Simulation summary

the PtNi$_{3}$(11$\bar{2}$0) surface in R$\bar{3}$m, #166 (film thickness 5.2 Å) was studied in DFT (LDA), where its density of states within about 0.2 eV of the Fermi energy equals 1.961 states/eV per atom, its spin polarization near E$_{F}$ equals -81.70 % and its highest spin moment of any atom equals 0.811 μ_B.

Within MACE-MPA-0 (machine-learned potential), La$_{3}$Pt$_{3}$InGaSn in Pm, #6 is found to have an atomic volume of 23.5 Å^3/atom.

Within PET-OMAD-S (machine-learned potential), the Y$_{2}$ScZn(110) surface in P4mm, #99 (film thickness 7.3 Å) is found to have an E$_{surf}$ of 0.95 J m-2.

Within DFT-r2SCAN, $\mathrm{Mg_{In}}$ (10-fold site) in RhIn$_{5}$ in I4/mcm, #140 (1-in-20 replacement) is found to have a density of states within about 0.4 eV of the Fermi energy of 0.415 states/eV per atom.

Within DFT-r2SCAN, the AmCl$_{3}$(0001) surface in P6$_{3}$/m, #176 (film thickness 8.2 Å) (remark: doubtful: it includes the strain energy of another functional's geometry) is found to have an E$_{surf}$ of 0.23 J m-2.

Within HSEsol, the Pb$_{8}$Te(001) surface in I4/mmm, #139 (film thickness 7.5 Å) (remark: doubtful: it includes the strain energy of another functional's geometry) is found to have an E$_{surf}$ of 0.42 J m-2.

Within HSEsol, the Mg$_{2}$ScZn(110) surface in P4mm, #99 (film thickness 13.3 Å) is found to have a density of states within about 0.2 eV of the Fermi energy of 0.490 states/eV per atom.

The (11-20) surface of CaMgCu2P2 in P-3m1 (5.9 Å film) was studied in DFT-PBEsol, where its ionisation energy equals 3.96 eV.

Within DFT-r2SCAN, the AcZnAsO(101) surface in P4/nmm, #129 (film thickness 3.8 Å) is found to have an EA of 2.02 eV.

the C54 TiGe$_{2}$(001) surface (film thickness 6.5 Å) was studied in r2SCAN+rVV10 (remark: doubtful: it includes the strain energy of another functional's geometry), where its E$_{surf}$ equals 1.86 J m-2.

Within HISS+SOC, Mo substituting for V (site 1 of 2) in HfTi5V2N4 in Pm (25% Mo) is found to have a density of states within about 0.4 eV of the Fermi energy of 0.320 states/eV per atom.

Pd$_{5}$SnAs$_{2}$ in Immm, #71 was studied in DFT-r2SCAN, where its formation energy equals -0.38 eV atom⁻¹.

$\mathrm{Cu_{Zn}}$ in Ca$_{3}$Ni$_{7}$Zn$_{2}$ in C2/m, #12 (1-in-6 replacement) was studied in optPBE-vdW, where its density of states within about 0.4 eV of the Fermi energy equals 0.754 states/eV per atom.

Within DFT-HSE06, $\mathrm{Cu_{Zn}}$ in Mg$_{5}$ZnGa$_{2}$ in P6$_{3}$/mmc, #194 (1-in-6 replacement) (remark: doubtful) is found to have a ΔE$_{sub}$ of -0.34 eV.

Y$_{4}$Pd$_{2}$Ag in R$\bar{3}$m, #166 was studied in PET-OMat-S (machine-learned potential), where its formation energy equals -0.56 eV atom⁻¹.

Within r2SCAN+SOC, Pd$_{3}$TeSe$_{3}$ in Cm, #8 is found to have a density of states within about 0.4 eV of the Fermi energy of 0.489 states/eV per atom.

$\mathrm{Sb_{Si}}$ (next to 1 Ge and 3 Si) in Si$_{2}$GeSn in P2/m, #10 (1-in-16 replacement) was studied in r2SCAN+SOC (remark: doubtful), where its ΔE$_{sub}$ equals 0.42 eV.

the Ti$_{2}$WCu$_{4}$Al(100) surface in P2$_{1}$/m, #11 (film thickness 11.6 Å) was studied in OFR2 (remark: doubtful: it includes the strain energy of another functional's geometry), where its E$_{surf}$ equals 2.27 J m-2.

Ca3IrIn3Ge2 in P-62m was studied in PET-OMAD-S (machine-learned potential), where its formation energy equals -0.56 eV atom⁻¹.

Within DFT-HSE06, SnAsTe3 in P21/m (remark: doubtful: it includes the strain energy of another functional's geometry) is found to have a formation energy of -0.06 eV atom⁻¹.

Neutral $\mathrm{Zn_{Hf}}$ in Hf$_{4}$CuZn in P4/mcc, #124 (24-atom supercell, referenced to the pure elements) was studied in BEEF-vdW (remark: doubtful: it includes the strain energy of another functional's geometry), where its E$_{form}$ equals 0.28 eV.

the SrGeF$_{6}$(110) surface in Fm$\bar{3}$m, #225 (film thickness 5.9 Å) was studied in DFT-HSE06, where its EA equals 2.56 eV.

Sulfur-site selenium (Se_S) (next to 1 Mo and 2 Re) in orthorhombic NbMo2ReS8 (niobium molybdenum rhenium sulfide) in Pmm2 (1 in 16) was studied in MS-PBEl (remark: doubtful: the cells may differ in a second way, such as a distortion that only some of them made, so their differences needn't come from the stated change), where its density of states within about 0.4 eV of the Fermi energy equals 0.350 states/eV per atom.

Within MS0, neutral $\mathrm{Va_{Ti}}$ in Ta$_{3}$TiV$_{2}$C$_{6}$ in P3m1, #156 (48-atom supercell, referenced to the pure elements) (remark: doubtful: it includes the strain energy of another functional's geometry) is found to have an E$_{form}$ of 6.39 eV.